- amorphous SiO₂ with a surface OH density of 4.1 nm⁻², band of the O-H stretch of OH bonded to Hf (the higher in wavenumber of 2 such; one mode per cell) at the reacting site after the step O-H* + O-Hf(OH)3* → (O)2Hf(OH)2* + H2O (earlier: HfCl4 binds at O-H and loses Cl as HCl, then H2O replaces the grafted group's Cl with OH, releasing HCl (three times)), simulation cell of 1.5 nm²: rev-vdW-DF2 (remark: one small patch, and a learned potential made the glass; the product may have lower forms) bond length averaged over the stretching bonds 0.964 Å